DFT results

cubic Si (elemental silicon) (space group #227), in shear on (110) along [1-10], other stresses relaxed; r²SCAN; strain along the plane normal under 1.4% shear: 0.0 %; strain along the plane normal under 3.5% shear: -0.1 %; strain along the plane normal under 7% shear: -0.2 %; strain along the plane normal under 10.5% shear: -0.5 %; strain along the plane normal under 14% shear: -0.9 %; strain along the plane normal under 17.5% shear: -1.5 %
cubic Ni (nickel) (space group #225), in shear on (001) along [100], other stresses relaxed; GGA-PBEsol; strain along the plane normal under 1.4% shear: 0.1 %; strain along the plane normal under 3.5% shear: 0.3 %; strain along the plane normal under 7% shear: 1.1 %; strain along the plane normal under 10.5% shear: 2.3 %; strain along the plane normal under 12.2% shear: 3.1 %; strain along the plane normal under 14% shear: 4.0 %
rhombohedral LiTaO3 (lithium metatantalate) (space group #161), LiNbO3-type structure, in biaxial tension in (10-10), equal strains in the plane, free along its normal; r²SCAN; ε_⊥ at biaxial strain ε_∥ = 0.8%: -0.4 %; ε_⊥ at biaxial strain ε_∥ = 2%: -1.0 %; ε_⊥ at biaxial strain ε_∥ = 4%: -1.8 %
cubic RuAl (ruthenium monoaluminide) (space group #221), under a constant hydrostatic tension of 2 GPa, in shear on (110) along [001], other stresses relaxed, stress and strain counted from the hydrostatic state; r²SCAN (remark: run without spin, though a magnetic state lies lower at the highest stress; past the first instability in r2SCAN); strain along the plane normal under 21% shear: 4.9 %; strain along the plane normal under 22.7% shear: 5.6 %; strain along the plane normal under 24.5% shear: 6.2 %; strain along the plane normal under 28% shear: 7.4 %
AlN (aluminium nitride) (space group #186), ordered alloy with gallium at a site fraction x = 1/4 on the aluminum sublattice, wurtzite structure, neutral Al3GaN4 cell of symmetry P3m1, Ga fills whole (0001) planes, in shear on (10-10) along [-12-10], other stresses relaxed; r²SCAN; strain along the plane normal under 21% shear: 2.8 %; strain along the plane normal under 24.5% shear: 3.3 %; strain along the plane normal under 26.2% shear: 3.6 %; strain along the plane normal under 28% shear: 3.8 %
Ir (space group Fm-3m), in biaxial tension in (111), equal strains in the plane, free along its normal; r²SCAN; ε_⊥ at biaxial strain ε_∥ = 0.8%: -0.4 %; ε_⊥ at biaxial strain ε_∥ = 2%: -1.0 %; ε_⊥ at biaxial strain ε_∥ = 4%: -2.0 %; ε_⊥ at biaxial strain ε_∥ = 6%: -3.0 %
TaN (space group P-6m2), WC-type structure, under a constant hydrostatic tension of 2 GPa, in shear on (0001) along [1-100], other stresses relaxed, stress and strain counted from the hydrostatic state; r²SCAN; strain along the plane normal under 15.8% shear: 1.1 %; strain along the plane normal under 17.5% shear: 1.2 %; strain along the plane normal under 21% shear: 1.5 %
trigonal La2O3 (lanthanum sesquioxide) (space group #164), A-type structure, in shear on (0001) along [-12-10], other stresses relaxed; r²SCAN (remark: the structure may change to another form before the highest stress; the indices depend on the axes' setting, which may be turned 180° about c from the usual one); strain along the plane normal under 24.5% shear: 6.9 %; strain along the plane normal under 28% shear: 8.0 %; strain along the plane normal under 31.5% shear: 8.9 %; strain along the plane normal under 35% shear: 9.7 %; strain along the plane normal under 38.5% shear: 10.4 %; strain along the plane normal under 42% shear: 11.0 %
InP (indium monophosphide) (space group #216), ordered alloy with gallium at a site fraction x = 1/8 on the indium sublattice, neutral In7GaP8 cell of symmetry F-43m, in shear on (111) along [11-2], other stresses relaxed; r²SCAN; strain along the plane normal under 42% shear: -2.3 %
Nb (space group Im-3m), in shear on (123) along [11-1], other stresses relaxed; r²SCAN; strain along the plane normal under 1.4% shear: 0.5 %
cubic Cu (copper) (space group #225), in shear on (001) along [100], other stresses relaxed; r²SCAN; strain along the plane normal under 1.4% shear: 0.1 %; strain along the plane normal under 3.5% shear: 0.4 %; strain along the plane normal under 7% shear: 1.5 %; strain along the plane normal under 8.8% shear: 2.2 %; strain along the plane normal under 10.5% shear: 3.0 %; strain along the plane normal under 11.2% shear: 3.4 %
hexagonal ZnO (zinc monoxide) (space group #186), wurtzite structure, in shear on (11-20) along [0001], other stresses relaxed; r²SCAN; strain along the plane normal under 21% shear: -3.1 %; strain along the plane normal under 24.5% shear: -4.5 %
CoSi2 (space group Fm-3m), fluorite-type structure, in shear on (111) along [-1-12], other stresses relaxed; r²SCAN (remark: past the first instability in r2SCAN); strain along the plane normal under 35% shear: -5.4 %; strain along the plane normal under 38.5% shear: -5.7 %; strain along the plane normal under 42% shear: -7.0 %
cubic ZrN (zirconium(III) nitride) (space group #225), in shear on (111) along [11-2], other stresses relaxed; r²SCAN; strain along the plane normal under 1.4% shear: 0.0 %; strain along the plane normal under 3.5% shear: 0.1 %; strain along the plane normal under 7% shear: 0.4 %; strain along the plane normal under 10.5% shear: 1.0 %; strain along the plane normal under 14% shear: 1.9 %; strain along the plane normal under 17.5% shear: 2.9 %
hexagonal SiC (carborundum) (space group #186), 4H polytype, in shear on (11-22) along [-1-123], other stresses relaxed; r²SCAN; strain along the plane normal under 21% shear: 1.2 %; strain along the plane normal under 24.5% shear: 1.2 %; strain along the plane normal under 28% shear: 1.1 %; strain along the plane normal under 31.5% shear: 0.9 %; strain along the plane normal under 33.2% shear: 0.7 %; strain along the plane normal under 34.1% shear: 0.6 %
hexagonal GaN (gallium mononitride) (space group #186), wurtzite structure, under a constant hydrostatic tension of 2 GPa, in shear on (0001) along [1-100], other stresses relaxed, stress and strain counted from the hydrostatic state; r²SCAN; strain along the plane normal under 1.4% shear: 0.0 %; strain along the plane normal under 3.5% shear: 0.0 %; strain along the plane normal under 7% shear: 0.1 %; strain along the plane normal under 10.5% shear: 0.2 %; strain along the plane normal under 14% shear: 0.3 %; strain along the plane normal under 17.5% shear: 0.5 %
cubic Rh (elemental rhodium) (space group #225), in biaxial tension in (111), equal strains in the plane, free along its normal; r²SCAN (remark: run without spin, though a magnetic state lies lower at the highest stress); ε_⊥ at biaxial strain ε_∥ = 0.8%: -0.4 %; ε_⊥ at biaxial strain ε_∥ = 2%: -1.1 %; ε_⊥ at biaxial strain ε_∥ = 4%: -2.1 %; ε_⊥ at biaxial strain ε_∥ = 6%: -3.1 %; ε_⊥ at biaxial strain ε_∥ = 8%: -4.2 %
cubic Al (aluminium) (space group #225), in shear on (110) along [001], other stresses relaxed; r²SCAN (remark: past the first instability in r2SCAN); strain along the plane normal under 21% shear: 1.1 %; strain along the plane normal under 24.5% shear: 1.3 %; strain along the plane normal under 28% shear: 1.4 %; strain along the plane normal under 31.5% shear: 1.1 %; strain along the plane normal under 35% shear: 0.5 %
rhombohedral Al2O3 (aluminum(III) oxide) (space group #167), corundum-type structure, in biaxial tension in (10-10), equal strains in the plane, free along its normal; r²SCAN; ε_⊥ at biaxial strain ε_∥ = 0.8%: -0.5 %; ε_⊥ at biaxial strain ε_∥ = 2%: -1.1 %; ε_⊥ at biaxial strain ε_∥ = 4%: -2.0 %; ε_⊥ at biaxial strain ε_∥ = 6%: -2.9 %; ε_⊥ at biaxial strain ε_∥ = 8%: -3.6 %